Relaxed structures from a DFT study of an N vacancy near the interface of amorphous Al2O3 on amorphous Si3N4

They can include metastable forms and reference structures, such as a clean host or a free molecule. Learned potentials proposed many of the starting structures, and made any amorphous part.

A periodic cell (Al52N71O78Si54, charge +2, net moment 1 μB), relaxed in r2SCAN:
255
Lattice="11 0 0 0 11 0 0 0 22.616" pbc="T T T"
Al 8.532 5.448 0.013
Si 5.78 1.139 0.185
N 6.567 2.662 0.248
O 0.146 4.83 0.224
N 4.495 4.819 0.264
N 10.758 1.974 0.426
O 0.07 7.613 0.499
N 0.101 10.272 0.46
Si 10.105 8.94 0.732
N 2.261 3.32 0.823
Si 5.935 4.158 0.793
Al 1.985 9.844 0.784
Al 8.86 2.388 0.988
O 8.576 0.611 1.088
Si 3.155 1.804 1.068
N 1.997 0.613 1.32
Si 3.116 4.763 1.336
Si 3.238 7.117 1.405
N 6.799 9.284 1.368
Si 0.337 0.692 1.526
N 8.774 6.022 1.707
N 5.978 0.472 1.78
N 2.429 8.537 2.019
Si 7.527 10.77 2.019
N 6.429 4.643 2.345
N 4.724 6.976 2.344
N 9.441 9.018 2.265
N 4.065 1.893 2.536
Si 5.828 8.331 2.536
N 8.847 3.155 2.701
Si 8.14 4.72 2.709
Si 8.709 7.47 2.666
N 3.674 4.51 3.011
Si 4.754 0.338 3.106
N 10.944 0.324 3.149
N 4.78 9.53 3.131
Si 5.106 5.459 3.186
N 7.117 7.514 3.315
Si 3.14 9.184 3.455
Si 9.706 10.154 3.611
N 8.105 10.839 3.641
Si 3.392 2.955 3.73
N 2.894 10.919 3.865
N 1.711 2.501 3.97
Si 1.362 0.836 4.062
N 0.388 4.928 4.127
N 9.547 7.224 4.063
N 5.603 0.712 4.532
Si 8.877 3.098 4.461
N 8.428 4.986 4.461
Si 10.184 5.824 4.715
Si 7.232 6.453 4.709
N 5.703 5.664 4.789
Si 7.208 0.46 4.987
Si 0.729 3.567 4.986
N 2.72 8.763 5.112
N 10.052 9.514 5.161
N 7.675 2.206 5.29
N 4.044 2.799 5.351
N 10.252 2.791 5.498
Si 9.351 7.984 5.619
Si 2.757 10.462 5.597
N 1.206 0.215 5.668
Si 4.909 1.398 5.903
N 7.64 7.497 5.975
N 10.257 6.675 6.237
N 7.218 10.323 6.337
Si 5.205 5.535 6.427
Si 10.905 10.419 6.361
N 1.508 3.712 6.524
Si 2.938 7.806 6.488
N 3.84 0.272 6.611
Si 3.181 3.441 6.703
N 4.635 7.246 6.7
Si 7.19 2.921 6.814
N 9.762 0.508 7.039
N 3.791 4.959 7.057
Si 7.184 8.68 7.081
N 6.065 1.648 7.183
Si 10.054 2.169 7.185
N 6.295 4.395 7.259
N 1.841 6.715 7.259
Si 8.384 10.7 7.541
Si 0.164 6.488 7.602
N 8.802 8.996 7.65
N 0.456 9.412 7.622
N 8.639 2.889 7.818
N 3.19 8.979 7.818
N 3.513 2.515 8.125
Si 3.539 0.822 8.216
Si 0.89 3.91 8.156
Si 4.564 7.999 8.226
Si 2.94 5.824 8.266
N 0.266 2.364 8.486
N 10.705 5.054 8.496
N 6.189 8.434 8.552
Si 10.166 8.855 8.623
Si 1.835 9.64 8.631
N 2.058 0.308 8.815
Si 6.28 1.119 8.828
N 7.638 0.056 9.05
Si 6.056 4.076 9.041
N 10.654 7.356 8.986
N 2.164 4.577 9.089
N 4.785 0.472 9.37
N 3.836 6.884 9.385
Si 8.311 3.252 9.482
N 6.72 2.558 9.574
Si 3.284 3.41 9.604
N 7.527 4.825 9.581
Si 1.198 1.515 9.691
N 4.682 4.305 10.005
Si 10.604 6.025 9.973
N 9.932 9.797 9.972
Si 6.203 8.442 10.29
N 1.621 9.134 10.264
Si 8.403 10.335 10.442
N 2.359 2.422 10.635
Al 3.081 8.108 10.699
N 9.367 3.067 10.824
O 6.31 6.754 10.845
Si 7.677 5.748 10.908
N 4.714 9.103 10.859
Si 4.603 10.847 10.942
N 0.296 0.819 10.999
O 9.25 6.135 10.972
Si 0.318 10.025 10.963
Al 4.588 5.798 11.051
O 0.766 5.945 11.065
N 7.488 9.054 11.193
Si 9.863 1.602 11.579
N 8.687 0.416 11.706
O 3.281 0.08 11.97
O 3.456 6.902 11.954
N 5.691 0.451 12.118
Al 2.653 1.744 12.319
Al 9.249 4.051 12.397
O 7.664 4.983 12.447
O 0.01 9.529 12.43
O 4.987 5.137 12.784
Al 0.975 5.822 12.765
Al 7.353 0.314 12.897
Al 7.284 8.482 12.968
O 3.986 2.765 13.067
O 9.848 2.351 13.196
O 1.998 4.447 13.342
O 10.576 4.751 13.257
Al 5.36 1.778 13.419
Al 4.686 10.276 13.378
Al 4.297 7.299 13.479
O 6.152 7.255 13.473
O 1.432 1.714 13.72
O 1.219 7.202 13.718
Al 9.925 9.759 13.686
Al 6.482 5.5 13.802
O 8.863 8.301 13.797
O 7.091 1.796 13.927
Al 0.62 3.376 13.88
Al 3.693 4.399 13.907
O 6.614 9.865 13.902
O 3.913 8.891 13.968
O 8.745 10.925 14.286
O 4.494 0.618 14.495
Al 8.788 1.723 14.831
O 3.858 6.165 14.758
O 0.263 9.91 14.886
Al 0.907 8.257 14.973
Al 0.983 0.575 15.067
O 7.86 5.978 15.079
O 5.963 4.285 15.162
Al 8.813 7.435 15.366
O 8.749 3.421 15.492
O 3.41 3.646 15.634
Al 7.462 10.247 15.566
O 0.56 3.599 15.664
O 10.493 1.318 15.763
O 10.535 7.414 15.893
O 2.325 0.16 16.122
Al 4.257 0.268 16.204
Al 7.473 4.56 16.151
Al 3.142 6.793 16.198
O 2.18 8.284 16.209
O 8.105 8.746 16.373
O 8.164 0.869 16.457
Al 4.958 3.452 16.493
O 1.824 5.666 16.525
O 6.031 10.683 16.471
Al 10.088 3.499 16.625
Al 2 3.917 16.642
O 4.879 1.76 16.93
Al 0.247 6.285 17.027
Al 6.615 1.301 17.308
O 9.797 5.205 17.251
Al 2.314 9.738 17.253
Al 9.856 0.814 17.384
O 6.831 3.195 17.36
O 6.911 5.688 17.612
O 4.198 6.821 17.611
O 3.964 10.113 17.597
O 9.57 2.519 18.014
O 4.572 4.175 18.085
O 9.504 10.188 18.127
Al 5.871 6.966 18.232
O 1.46 3.452 18.285
O 6.35 8.612 18.344
Al 8.162 8.951 18.261
O 0.428 0.825 18.38
O 1.297 9.314 18.583
Al 5.388 10.107 18.644
Al 6.323 4.309 18.745
O 0.801 6.474 18.662
O 6.703 0.382 18.867
Al 9.134 5.655 18.917
O 8.846 7.384 19.007
Al 3.664 6.231 19.244
Al 10.949 10.309 19.311
Al 1.452 1.918 19.407
Al 9.235 3.16 19.603
Al 4.012 3.374 19.638
O 7.924 4.487 19.622
O 3.234 1.805 19.676
O 10.315 4.561 19.703
Al 1.253 7.844 19.732
Al 1.1 4.798 19.767
O 5.359 6.166 19.837
O 2.931 4.806 19.931
O 3.056 7.736 19.915
O 5.696 3.414 20.192
O 7.942 9.429 20.185
O 4.491 10.15 20.18
Al 7.883 0.306 20.311
O 8.115 2.095 20.409
O 10.835 8.76 20.39
O 9.764 0.25 20.498
O 1.38 0.534 20.699
Al 9.203 8.169 20.654
O 0.981 3.178 20.89
Al 3.294 0.342 20.96
O 1.095 6.343 20.993
Al 7.182 3.388 21.249
Al 4.015 8.67 21.179
O 9.485 6.436 21.478
O 5.81 8.08 21.573
Al 10.931 0.554 21.721
O 6.702 0.092 21.776
Al 5.229 6.302 21.852
O 2.847 9.768 21.91
Al 7.008 9.281 22.097
O 6.793 5.264 22.182
Si 0.038 6.302 22.177
O 8.765 3.736 22.312
O 8.81 8.75 22.331
N 4.145 1.255 22.374
O 3.717 7.32 22.423
Si 0.799 3.33 22.563

A periodic cell (Al52N71O78Si54, charge +3), relaxed in r2SCAN:
255
Lattice="11 0 0 0 11 0 0 0 22.616" pbc="T T T"
Al 8.542 5.456 0.02
Si 5.783 1.151 0.176
N 6.576 2.671 0.244
O 0.152 4.834 0.229
N 4.502 4.825 0.263
N 10.76 1.974 0.422
O 0.085 7.612 0.499
N 0.105 10.274 0.459
Si 10.117 8.935 0.73
N 2.261 3.322 0.817
Si 5.95 4.174 0.781
Al 1.986 9.845 0.779
Si 3.148 1.805 1.048
Al 8.862 2.389 0.978
O 8.579 0.613 1.093
N 1.998 0.616 1.333
Si 3.123 4.764 1.322
Si 3.235 7.118 1.397
N 6.803 9.295 1.362
Si 0.332 0.692 1.52
N 8.787 6.022 1.724
N 5.974 0.503 1.784
N 2.423 8.536 2.018
Si 7.517 10.781 2.014
N 6.437 4.643 2.345
N 4.722 6.981 2.341
N 9.466 9.003 2.274
N 4.048 1.88 2.538
Si 5.822 8.342 2.513
N 8.859 3.152 2.703
Si 8.147 4.717 2.708
Si 8.701 7.478 2.665
N 3.685 4.508 3.004
Si 4.753 0.335 3.099
N 10.939 0.33 3.146
N 4.772 9.538 3.112
Si 5.116 5.466 3.178
N 7.106 7.535 3.305
Si 3.135 9.185 3.446
Si 9.707 10.152 3.605
N 8.103 10.834 3.637
Si 3.392 2.965 3.728
N 2.892 10.922 3.865
Si 1.359 0.834 4.05
N 1.704 2.511 3.968
N 9.465 7.215 4.106
N 0.414 4.976 4.205
N 5.6 0.706 4.528
Si 8.865 3.085 4.458
N 8.44 4.963 4.473
Si 7.247 6.477 4.696
N 5.718 5.67 4.782
Si 10.136 5.828 4.75
Si 7.206 0.453 4.978
Si 0.727 3.553 4.993
N 2.722 8.766 5.108
N 10.053 9.514 5.157
N 7.67 2.197 5.295
N 4.041 2.79 5.346
N 10.249 2.792 5.495
Si 2.754 10.464 5.593
N 1.206 0.226 5.663
Si 9.322 8.011 5.663
Si 4.905 1.387 5.898
N 7.608 7.505 5.987
N 10.237 6.688 6.257
N 7.205 10.331 6.341
Si 5.211 5.553 6.414
Si 10.906 10.425 6.351
N 1.511 3.705 6.528
Si 2.94 7.812 6.483
N 3.839 0.267 6.613
Si 3.192 3.429 6.701
N 4.633 7.245 6.707
Si 7.184 2.921 6.817
N 9.758 0.511 7.031
N 3.792 4.952 7.041
Si 7.159 8.684 7.095
N 6.051 1.653 7.188
Si 10.046 2.169 7.182
N 1.849 6.702 7.238
N 6.284 4.398 7.267
Si 8.385 10.698 7.536
Si 0.173 6.496 7.603
N 8.808 8.985 7.619
N 0.455 9.418 7.613
N 8.634 2.896 7.817
N 3.184 8.977 7.817
N 3.517 2.513 8.122
Si 3.544 0.813 8.22
Si 0.88 3.916 8.17
Si 4.556 8.001 8.237
Si 2.944 5.828 8.265
N 0.267 2.365 8.475
N 10.703 5.063 8.497
N 6.181 8.436 8.56
Si 10.168 8.857 8.615
Si 1.83 9.642 8.629
N 2.054 0.314 8.808
Si 6.277 1.11 8.837
N 7.632 0.042 9.04
N 10.687 7.369 8.986
Si 6.059 4.075 9.058
N 2.167 4.574 9.079
N 4.781 0.472 9.378
N 3.828 6.88 9.384
Si 8.313 3.256 9.49
N 6.723 2.553 9.572
Si 3.283 3.407 9.613
N 7.528 4.825 9.587
Si 1.193 1.512 9.696
N 4.677 4.304 10.005
Si 10.599 6.042 9.98
N 9.919 9.794 9.96
Si 6.194 8.439 10.302
N 1.616 9.141 10.26
Si 8.393 10.332 10.443
N 2.35 2.423 10.632
Al 3.071 8.105 10.71
N 9.372 3.075 10.825
O 6.304 6.75 10.842
Si 7.682 5.757 10.912
O 9.237 6.196 10.947
N 4.701 9.098 10.85
N 0.282 0.816 10.987
Si 0.304 10.024 10.959
Si 4.592 10.841 10.954
Al 4.592 5.791 11.068
O 0.762 5.936 11.063
N 7.479 9.054 11.199
Si 9.854 1.6 11.576
N 8.667 0.429 11.687
O 3.265 0.085 11.956
O 3.457 6.896 11.956
N 5.684 0.439 12.126
Al 2.654 1.744 12.323
Al 9.239 4.021 12.427
O 7.677 4.99 12.445
O 10.986 9.53 12.42
O 4.996 5.126 12.784
Al 0.971 5.817 12.766
Al 7.354 0.31 12.899
Al 7.287 8.477 12.977
O 3.987 2.762 13.062
O 9.838 2.338 13.192
O 2.002 4.447 13.339
O 10.576 4.74 13.255
Al 5.359 1.776 13.424
Al 4.711 10.269 13.405
Al 4.294 7.3 13.484
O 6.148 7.252 13.468
O 1.429 1.712 13.714
O 1.215 7.207 13.703
Al 9.929 9.743 13.703
Al 6.485 5.5 13.809
O 8.863 8.291 13.802
O 7.092 1.794 13.923
Al 0.631 3.375 13.884
Al 3.696 4.396 13.911
O 6.611 9.859 13.911
O 3.907 8.891 13.962
O 8.743 10.916 14.275
O 4.497 0.62 14.503
Al 8.79 1.712 14.833
O 3.863 6.161 14.758
O 0.274 9.902 14.883
Al 0.918 8.248 14.974
Al 0.986 0.571 15.066
O 7.858 5.974 15.08
O 5.965 4.282 15.164
Al 8.818 7.426 15.372
O 8.753 3.417 15.483
O 3.413 3.639 15.632
Al 7.462 10.241 15.575
O 0.564 3.589 15.663
O 10.493 1.307 15.758
O 10.542 7.41 15.891
O 2.327 0.159 16.123
Al 4.255 0.27 16.213
Al 7.479 4.553 16.151
Al 3.15 6.784 16.204
O 2.191 8.277 16.207
O 8.108 8.74 16.375
O 8.164 0.863 16.452
Al 4.96 3.449 16.493
O 1.826 5.659 16.512
O 6.03 10.676 16.481
Al 10.09 3.498 16.62
Al 2.002 3.912 16.64
O 4.885 1.759 16.935
Al 0.253 6.282 17.026
O 9.796 5.206 17.241
Al 6.619 1.298 17.31
Al 2.316 9.733 17.251
Al 9.858 0.811 17.383
O 6.843 3.191 17.359
O 6.933 5.686 17.63
O 4.205 6.813 17.615
O 3.962 10.112 17.602
O 9.572 2.518 18.009
O 4.584 4.173 18.084
O 9.498 10.187 18.129
Al 5.877 6.96 18.242
O 1.46 3.451 18.282
Al 8.162 8.946 18.262
O 0.427 0.822 18.382
O 6.354 8.608 18.35
O 1.292 9.31 18.576
Al 5.394 10.107 18.639
Al 6.329 4.295 18.744
O 0.826 6.47 18.654
O 6.713 0.381 18.869
Al 9.109 5.651 18.898
O 8.849 7.383 19.011
Al 3.661 6.236 19.249
Al 10.946 10.302 19.305
Al 1.455 1.916 19.401
Al 9.249 3.16 19.6
Al 4.016 3.376 19.636
O 7.922 4.477 19.635
O 3.238 1.808 19.673
O 10.311 4.574 19.689
Al 1.256 7.844 19.727
Al 1.099 4.803 19.754
O 5.355 6.171 19.849
O 2.932 4.804 19.928
O 3.059 7.744 19.915
O 5.699 3.41 20.196
O 7.938 9.426 20.203
O 4.499 10.156 20.179
Al 7.891 0.307 20.31
O 8.135 2.094 20.417
O 10.839 8.757 20.391
O 9.768 0.24 20.498
O 1.389 0.539 20.702
Al 9.208 8.166 20.657
Al 3.3 0.346 20.949
O 0.971 3.182 20.884
O 1.1 6.341 20.988
Al 7.196 3.39 21.238
Al 4.019 8.677 21.176
O 9.492 6.439 21.487
O 5.809 8.086 21.581
Al 10.936 0.553 21.712
O 6.705 0.102 21.78
Al 5.233 6.311 21.841
O 2.859 9.778 21.915
Al 7.017 9.285 22.083
O 6.801 5.278 22.193
Si 0.047 6.304 22.172
O 8.771 3.745 22.322
O 8.818 8.746 22.34
N 4.147 1.262 22.369
O 3.713 7.322 22.42
Si 0.796 3.334 22.554

A periodic cell (Al52N71O78Si54, charge +3), relaxed in r2SCAN:
255
Lattice="11 0 0 0 11 0 0 0 22.616" pbc="T T T"
Si 0.955 6.194 0.136
Si 5.823 1.167 0.161
N 6.586 2.7 0.219
N 4.519 4.88 0.252
N 10.78 1.924 0.423
O 0.216 4.755 0.357
N 0.138 10.221 0.455
O 0.128 7.499 0.593
Si 6.004 4.221 0.749
Si 10.18 8.854 0.741
Al 2.015 9.87 0.74
N 2.307 3.254 0.82
Al 8.887 2.393 0.954
O 8.614 0.608 1.085
Si 3.187 1.751 1.051
N 2.01 0.598 1.338
Si 3.182 4.644 1.274
N 6.83 9.307 1.324
Si 3.29 7.247 1.353
Si 0.339 0.645 1.518
N 8.808 6.033 1.695
N 6.015 0.541 1.78
N 2.432 8.578 2.005
Si 7.537 10.788 1.993
N 6.444 4.663 2.333
N 4.699 6.994 2.316
N 9.533 8.953 2.294
N 4.067 1.898 2.537
Si 5.819 8.386 2.458
Si 8.672 7.48 2.638
N 8.865 3.143 2.677
Si 8.169 4.717 2.672
N 3.669 4.541 2.96
N 10.948 0.312 3.147
Si 4.797 0.37 3.077
N 4.766 9.575 3.06
Si 5.137 5.488 3.162
N 7.064 7.557 3.249
Si 3.139 9.239 3.446
Si 9.72 10.124 3.604
N 8.114 10.81 3.626
Si 3.381 2.972 3.711
N 2.885 10.953 3.871
N 1.694 2.535 3.953
Si 1.351 0.852 4.053
N 0.394 5.025 4.207
N 9.26 7.175 4.172
Si 8.864 3.082 4.433
N 5.611 0.707 4.525
N 8.446 4.914 4.461
Si 7.301 6.533 4.659
N 5.74 5.711 4.757
Si 10.082 5.823 4.772
Si 7.22 0.45 4.965
Si 0.718 3.587 4.974
N 2.734 8.792 5.096
N 10.061 9.49 5.157
N 7.68 2.189 5.285
N 4.044 2.809 5.322
N 10.255 2.802 5.476
Si 2.751 10.49 5.594
N 1.2 0.245 5.667
Si 9.265 8.037 5.73
Si 4.909 1.403 5.884
N 7.549 7.524 6.01
N 10.219 6.709 6.258
N 7.198 10.342 6.339
Si 10.903 10.428 6.343
Si 5.231 5.59 6.389
N 1.518 3.73 6.504
Si 2.945 7.837 6.473
N 3.84 0.293 6.607
Si 3.198 3.453 6.683
N 4.634 7.274 6.709
Si 7.19 2.932 6.801
N 9.752 0.52 7.011
N 3.806 4.977 7.013
Si 7.121 8.705 7.111
N 6.049 1.673 7.18
Si 10.047 2.18 7.16
N 1.852 6.719 7.212
N 6.286 4.413 7.251
Si 8.385 10.706 7.525
Si 0.177 6.515 7.592
N 8.81 8.981 7.596
N 0.449 9.435 7.614
N 8.638 2.912 7.803
N 3.175 9.001 7.808
N 3.522 2.538 8.107
Si 0.88 3.934 8.148
Si 3.548 0.836 8.218
Si 2.95 5.85 8.244
Si 4.544 8.024 8.246
N 0.271 2.382 8.448
N 10.703 5.08 8.481
N 6.166 8.463 8.577
Si 10.167 8.865 8.616
Si 1.825 9.665 8.628
N 2.055 0.338 8.801
Si 6.277 1.124 8.831
N 7.623 0.041 9.021
Si 6.059 4.091 9.049
N 2.17 4.595 9.05
N 10.706 7.382 8.984
N 4.78 0.495 9.379
N 3.813 6.899 9.379
Si 8.316 3.281 9.479
N 6.729 2.57 9.557
Si 3.28 3.43 9.603
N 7.523 4.848 9.575
Si 1.188 1.537 9.685
N 4.677 4.323 9.998
Si 10.593 6.051 9.975
N 9.901 9.798 9.959
Si 6.178 8.458 10.32
N 1.604 9.166 10.258
Si 8.377 10.346 10.439
N 2.339 2.457 10.621
Al 3.057 8.124 10.719
N 9.376 3.111 10.813
O 6.292 6.765 10.844
N 4.681 9.117 10.845
Si 7.676 5.775 10.906
O 9.223 6.236 10.924
N 0.263 0.842 10.96
Si 0.289 10.054 10.953
Si 4.573 10.862 10.961
Al 4.582 5.803 11.076
O 0.746 5.919 11.065
N 7.466 9.073 11.213
N 8.633 0.479 11.645
Si 9.839 1.625 11.559
O 3.234 0.126 11.92
O 3.441 6.906 11.955
N 5.67 0.441 12.137
Al 2.645 1.775 12.319
Al 9.227 4.023 12.439
O 7.671 5.003 12.435
O 10.97 9.594 12.421
O 4.976 5.152 12.799
Al 0.947 5.814 12.774
Al 7.357 0.325 12.89
Al 7.295 8.475 12.995
O 3.981 2.776 13.08
O 9.815 2.344 13.18
O 10.562 4.738 13.271
Al 5.351 1.78 13.438
O 1.987 4.453 13.355
Al 4.748 10.258 13.429
Al 4.283 7.289 13.494
O 6.144 7.256 13.479
O 1.42 1.721 13.708
O 1.158 7.214 13.703
Al 9.933 9.724 13.729
Al 6.486 5.502 13.818
O 8.875 8.27 13.805
O 7.088 1.801 13.921
Al 0.624 3.383 13.921
Al 3.68 4.408 13.937
O 3.904 8.892 13.94
O 6.606 9.862 13.917
O 8.738 10.917 14.237
O 4.498 0.614 14.511
Al 8.802 1.724 14.829
O 3.813 6.168 14.775
O 0.272 9.866 14.902
Al 0.991 0.545 15.043
Al 0.891 8.206 15.02
O 7.86 5.973 15.079
O 5.953 4.285 15.161
Al 8.824 7.415 15.391
O 8.751 3.436 15.488
Al 7.454 10.267 15.568
O 10.496 1.267 15.71
O 0.548 3.596 15.701
O 3.385 3.675 15.662
O 10.534 7.386 15.957
O 2.324 0.15 16.115
Al 4.239 0.279 16.221
Al 7.468 4.575 16.177
Al 3.118 6.773 16.241
O 2.196 8.279 16.208
O 8.11 8.767 16.333
O 8.158 0.864 16.421
Al 4.948 3.468 16.5
O 6.022 10.671 16.507
Al 10.059 3.583 16.654
Al 1.978 3.931 16.693
O 1.782 5.69 16.652
O 4.889 1.77 16.92
Al 0.178 6.293 17.186
Al 9.892 0.807 17.348
Al 6.629 1.32 17.305
Al 2.308 9.727 17.257
O 6.845 3.193 17.366
O 9.785 5.194 17.389
O 6.83 5.681 17.577
O 4.19 6.835 17.634
O 3.952 10.12 17.607
O 9.584 2.486 17.965
O 4.574 4.18 18.094
O 9.501 10.205 18.117
Al 5.874 6.98 18.222
Al 8.202 8.935 18.194
O 1.496 3.426 18.331
O 6.389 8.617 18.343
O 0.461 0.796 18.365
O 1.289 9.263 18.58
Al 5.428 10.122 18.587
Al 6.342 4.322 18.737
O 0.745 6.432 18.843
O 6.739 0.396 18.858
O 8.96 7.466 18.867
Al 3.672 6.22 19.255
Al 10.953 10.284 19.29
Al 1.484 1.892 19.395
Al 9.237 5.76 19.354
Al 9.22 3.149 19.521
Al 4.034 3.367 19.632
O 7.934 4.474 19.626
O 3.274 1.786 19.671
O 10.365 4.439 19.807
Al 1.267 7.842 19.818
Al 1.125 4.766 19.883
O 5.372 6.191 19.851
O 3.071 7.732 19.933
O 2.965 4.795 19.965
O 4.539 10.164 20.146
O 5.713 3.435 20.199
Al 7.908 0.315 20.298
O 7.945 9.431 20.262
O 8.15 2.099 20.41
O 10.871 8.781 20.448
O 9.787 0.24 20.48
Al 9.224 8.16 20.635
O 1.416 0.522 20.701
Al 3.34 0.347 20.922
O 1.085 3.148 20.948
O 9.147 6.427 21.098
Al 4.075 8.698 21.13
Al 7.24 3.425 21.22
O 1.213 6.287 21.177
O 5.836 8.104 21.569
Al 10.953 0.505 21.7
O 6.736 0.12 21.777
Al 5.318 6.333 21.785
O 2.9 9.772 21.891
Al 7.086 9.286 22.042
O 6.839 5.285 22.213
O 8.814 3.765 22.333
N 4.178 1.232 22.372
O 3.754 7.357 22.404
O 8.886 8.672 22.368
Al 8.704 5.518 22.536
Si 0.826 3.254 22.58
